First-principles data

Q: What does DFT-r2SCAN give for the neutral point defect V_P in trigonal La3P2S (space group No. 164) (54-atom cell, from the pure elements)?
A: The E_f is 4.2 eV.

Q: What does PET-OMAD-S (machine-learned potential) give for the neutral point defect Bi_Se in hexagonal Bi3Se3O (space group No. 176) (28-atom cell, from the pure elements)?
A: The E_f is 1.0 eV.

Task: estimate the DFT-r2SCAN result for the neutral point defect V_Al in orthorhombic AlZn3Y4 (space group No. 47) (32-atom cell, from the pure elements).
Answer: E_f 1.6 eV

Q: What does r²SCAN+rVV10 give for the neutral point defect V_In (site 2 of 3) in tetragonal In6Co (space group No. 123) (28-atom cell, In-rich)?
A: The E_f is 0.2 eV.